Simulation summary

| compound | space group | method | result |
|---|---|---|---|
| NiO | P4/nmm | LDA | N(E) within ~0.4 eV of E_F 0.903 states/eV per atom |
| AgGaSeTe | P4mm | SCAN | N(E) within ~0.2 eV of E_F 0.381 states/eV per atom; Fermi velocity averaged over the Fermi surface 6.831 10⁵ m/s |